First-principles data

When a neutral N vacancy defect (v_N) in rhombohedral HfTi4C4N in #166 is calculated with r2SCAN, the energy to create a vacancy of the most electronegative constituent is 2.55 eV and the change in net magnetic moment per vacancy is 0.00 μ_B.